Calculated properties

SiH2 on clean NiSi(010) (Pnma setting, b the shortest axis), coverage 0.89 per nm², intact
functional: vdW-DF2
remark: the slab relaxes otherwise than in r2SCAN+rVV10; the thin slab distorts; the surface is metastable, as it has a lower form; at best metastable, as a reacted form is lower in r2SCAN+rVV10; a bond of the surface opens
minimum Si-Ni distance between adsorbate Si and surface Ni: 2.31 angstrom

In1 P1 (F-43m, cubic), Be_In at the (111) intrinsic stacking fault, charge -1, relative to its site in the bulk on the polar fault's lower-energy side
functional: PBEsol on rescaled r2SCAN geometries (VASP)
remark: not checked against measurements; uncertain by about 0.005 eV from the potential step across the fault
E_site at d = 0.4 Å from the fault center (cation-face side, hexagonal layer): 0.053 eV
relative defect energy ΔE at a hexagonal (h) site 3.0 Å from the fault mid-plane towards the anion-polar face: 0.041 eV
site energy at 3.9 Å from the fault center toward the cation face (cubic stacking): 0.030 eV

threefold-coordinated Si with two O and one Si neighbours and an unpaired dangling bond, near the SiO2/Si(110) interface, 1.4 Å into the amorphous SiO2 from interface 1, total charge 0, reaction: Si-H + HF → Si-F + H2
functional: HISS
remark: one path at one site in one model; not checked against measurements
activation energy of the forward reaction: 1.66 eV

the gas-phase ligand exchange GeCl4 + SiH(CH3)3 → GeHCl3 + SiCl(CH3)3
functional: ωB97X-D3(BJ)
entropy of reaction at 298 K and 1 bar: 12.4 J/(mol K)
vibrational zero-point term in ΔrH: 0.7 kJ/mol

Hg-doped Σ9 (221)[1-10] symmetric tilt grain boundary of fcc Al, one solute atom per 0.96 nm²
functional: RPBE
remark: only its sign in r2SCAN was checked against measurements
effect of solute on work of separation, per solute atom, Rice-Wang (positive = cohesion-enhancing, negative = embrittling), ground-state solute site on either fracture surface: -0.74 eV

anatase (TiO2), Ti-site Fe, charge -2, spin 2, about D2d symmetry, nucleus: Ti with 6 O at 1.83 to 2.00 Å, 3.75 Å from the atom with the most spin, mean of 4 alike
functional: PBEsol on HSE06 geometries
remark: not checked against measurements
quadrupole coupling constant eQV_zz/h for titanium-47: -23.5 MHz

aqueous cleavage of the Al-O bond of Al(OH)2(H2O)-OSi(OH)3 (a cluster model of a silicate of Al) by acid hydrolysis with H3O⁺, 3 further explicit waters, etchant at 1 mol/L, hydrolysis
functional: r2SCAN-D4/SMD//B3LYP-D4
remark: this method missed its lab check; includes the metal's uptake of water; the metal may hold too few waters; forms with a further bridge, which can be much lower, were left out
ΔG of the reactant complex vs. separated reactants (25 °C): -21.9 kJ/mol
ΔGTS relative to the free reactants for Al–O bond scission at 25 °C: 18.0 kJ/mol
free energy of the product complex with respect to the isolated reactants at 25 °C: -1.2 kJ/mol

gaseous C5Me5H, name: pentamethylcyclopentadiene
functional: ωB97M-V without VV10//ωB97X-D3(BJ)
μ: 0.07 D
mean static electronic polarizability ⟨α⟩: 18.1 Å³